Task: estimate the DFT (PBEsol) result for K3Ba6SbAs2O3 (C2/m).
Answer: effective mass of electrons 0.14 m0

Task: estimate the SG4 result for CsY2TlS4 (P-6m2).
Answer: effective mass of electrons 0.73 m0

Q: What does mBJ give for ecandrewsite (zinc metatitanate) ((0001) plane strained biaxially by +2%)?
A: The effective mass of electrons is 3.12 m0.

Task: estimate the DFT-LDA result for CdS (cadmium(II) sulfide) (R3m) (under uniaxial strain of -3% in the [1-100] direction).
Answer: effective mass of electrons 0.12 m0
Measurements on unstrained CdS (wurtzite, P63mc) find an electron mass of 0.208 m_e.

Task: estimate the rev-vdW-DF2 result for BS (boron monosulfide) (Fmm2).
Answer: effective mass of electrons 0.58 m0

Q: What does r2SCAN meta-GGA give for SrNiSO6 (P312) ((0001) plane strained biaxially by +1%)?
A: The effective mass of electrons is 2.73 m0.

Task: estimate the SOGGA11 result for WO3 (P-421m) (remark: doubtful).
Answer: effective mass of electrons 0.28 m0
When WO3 (P21/c) is measured, the electron mass is 0.9 m_e (298 K, approximate value).

Task: estimate the HSE06+D3 result for NO2 (nitrogen(IV) oxide) (P-1) (remark: doubtful).
Answer: effective mass of electrons 2.72 m0